DFT results

Q: What does DFT (r2SCAN) give for an In atom (bonded to 6 O; 3.83 Å from the defect) at an O vacancy (charge 0; the missing O was bonded to 3 In; nearest metals In at 1.5 Å, In at 1.9 Å, In at 2.7 Å, In at 2.8 Å and Zn at 2.9 Å) in amorphous In-Zn-O with In:Zn = 5:1 (remark: such values missed their lab check, which had only other elements; a learned potential made the glass; the sign means little, as η is near 1)?
A: The ¹¹⁵In quadrupole coupling C_Q (eQV_zz/h) is 175 MHz and the EFG asymmetry parameter η is 0.96.

Task: estimate the DFT (r2SCAN) result for an In atom (bonded to 5 O; 3.67 Å from the defect) at interstitial H (charge -1; as H on metal; nearest metals In at 1.8 Å, Ga at 2.3 Å, In at 2.9 Å, In at 2.9 Å and In at 3.7 Å) in amorphous In-Ga-Zn-O (In:Ga:Zn = 10:1:1) (remark: such values missed their lab check, which had only other elements; a learned potential made the glass; usually not the lowest form at this charge; the sign means little, as η is near 1).
Answer: ¹¹⁵In quadrupole coupling C_Q (eQV_zz/h) 136 MHz and EFG asymmetry parameter η 0.90